First-principles data

Compound & Space group & Functional & Result \\
\hline
tetragonal La2TiCuAs2O2 & P-4m2 & r²SCAN & average QTAIM atomic volume of La 20.0 Å³; average QTAIM atomic volume of Ti 11.6 Å³; average QTAIM atomic volume of Cu 15.4 Å³; average QTAIM atomic volume of As 28.9 Å³; average QTAIM atomic volume of O 13.4 Å³ \\
AlAsTe & P213 & r²SCAN & average QTAIM atomic volume of Al 7.5 Å³; average QTAIM atomic volume of As 28.4 Å³; average QTAIM atomic volume of Te 33.2 Å³ \\
trigonal Cu2MgO4 & P3m1 & r²SCAN & average QTAIM atomic volume of Cu 8.0 Å³; average QTAIM atomic volume of Mg 4.9 Å³; average QTAIM atomic volume of O 12.5 Å³ \\
hexagonal TiMoGaC & P6_3mc & r²SCAN & average QTAIM atomic volume of Ti 9.5 Å³; average QTAIM atomic volume of Mo 14.0 Å³; average QTAIM atomic volume of Ga 18.8 Å³; average QTAIM atomic volume of C 10.8 Å³ \\
Rb2Au3 & Immm & r²SCAN & average QTAIM atomic volume of Rb 27.2 Å³; average QTAIM atomic volume of Au 30.4 Å³ \\
tetragonal Mn3FePd12 & P4/mmm & r²SCAN & average QTAIM atomic volume of Mn 10.8 Å³; average QTAIM atomic volume of Fe 10.7 Å³; average QTAIM atomic volume of Pd 16.0 Å³ \\
orthorhombic CrRh3Pt2 & Cmmm & r²SCAN & average QTAIM atomic volume of Cr 9.6 Å³; average QTAIM atomic volume of Rh 14.4 Å³; average QTAIM atomic volume of Pt 16.0 Å³ \\
tetragonal Zr5Ga2Sn & I4/mcm & r²SCAN & average QTAIM atomic volume of Zr 18.4 Å³; average QTAIM atomic volume of Ga 23.4 Å³; average QTAIM atomic volume of Sn 31.7 Å³ \\
monoclinic Rb3ErBi2S6 & C2/m & r²SCAN+rVV10 & average QTAIM atomic volume of Rb 27.3 Å³; average QTAIM atomic volume of Er 15.2 Å³; average QTAIM atomic volume of Bi 22.2 Å³; average QTAIM atomic volume of S 31.8 Å³ \\
monoclinic Cs5H3I2 & C2/m & r²SCAN+rVV10 & average QTAIM atomic volume of Cs 42.4 Å³; average QTAIM atomic volume of H 22.1 Å³; average QTAIM atomic volume of I 61.3 Å³ \\
ScCo12B6 & R-3m & r²SCAN & average QTAIM atomic volume of Sc 11.5 Å³; average QTAIM atomic volume of Co 10.3 Å³; average QTAIM atomic volume of B 7.8 Å³ \\
KIn(SeO4)2 & R-3 & r²SCAN & average QTAIM atomic volume of K 21.0 Å³; average QTAIM atomic volume of In 11.4 Å³; average QTAIM atomic volume of Se 8.4 Å³; average QTAIM atomic volume of O 16.4 Å³ \\
orthorhombic LaScZn3 & Cmcm & r²SCAN & average QTAIM atomic volume of La 23.0 Å³; average QTAIM atomic volume of Sc 13.7 Å³; average QTAIM atomic volume of Zn 22.9 Å³ \\
monoclinic C16H17BrO4 & P2_1 & r²SCAN+rVV10 & average QTAIM atomic volume of C 9.4 Å³; average QTAIM atomic volume of H 6.8 Å³; average QTAIM atomic volume of O 16.1 Å³; average QTAIM atomic volume of Br 33.7 Å³ \\
Na2AgPaS4 & P2/m & r²SCAN & average QTAIM atomic volume of Na 9.3 Å³; average QTAIM atomic volume of Ag 18.9 Å³; average QTAIM atomic volume of Pa 18.8 Å³; average QTAIM atomic volume of S 30.1 Å³ \\
orthorhombic TaNbW2S8 & Pmm2 & r²SCAN+rVV10 & average QTAIM atomic volume of Ta 12.1 Å³; average QTAIM atomic volume of Nb 12.0 Å³; average QTAIM atomic volume of W 13.3 Å³; average QTAIM atomic volume of S 21.9 Å³ \\
orthorhombic NbNiPt6 & Fmmm & r²SCAN & average QTAIM atomic volume of Nb 11.6 Å³; average QTAIM atomic volume of Ni 10.8 Å³; average QTAIM atomic volume of Pt 16.3 Å³ \\
orthorhombic LaGdNi4In2 & Pmm2 & r²SCAN & average QTAIM atomic volume of La 21.8 Å³; average QTAIM atomic volume of Gd 18.4 Å³; average QTAIM atomic volume of Ni 14.3 Å³; average QTAIM atomic volume of In 25.6 Å³ \\
triclinic Mg4InGa2 & P1 & r²SCAN & average QTAIM atomic volume of Mg 8.0 Å³; average QTAIM atomic volume of In 42.4 Å³; average QTAIM atomic volume of Ga 36.4 Å³ \\
triclinic Sr2HIO6 & P1 & r²SCAN & average QTAIM atomic volume of Sr 16.8 Å³; average QTAIM atomic volume of H 2.0 Å³; average QTAIM atomic volume of I 8.5 Å³; average QTAIM atomic volume of O 14.7 Å³ \\
orthorhombic Y3Al4 & Cmcm & r²SCAN & average QTAIM atomic volume of Y 18.4 Å³; average QTAIM atomic volume of Al 27.4 Å³ \\
triclinic Tl6MoBr12 & P-1 & r²SCAN+rVV10 & average QTAIM atomic volume of Tl 28.6 Å³; average QTAIM atomic volume of Mo 13.9 Å³; average QTAIM atomic volume of Br 35.0 Å³ \\
tetragonal Ti4Mn3Cu & P4/mmm & r²SCAN & average QTAIM atomic volume of Ti 10.5 Å³; average QTAIM atomic volume of Mn 17.0 Å³; average QTAIM atomic volume of Cu 17.3 Å³ \\
trigonal BiScV2O8 & P-3m1 & r²SCAN & average QTAIM atomic volume of Bi 17.6 Å³; average QTAIM atomic volume of Sc 8.6 Å³; average QTAIM atomic volume of V 7.6 Å³; average QTAIM atomic volume of O 16.4 Å³ \\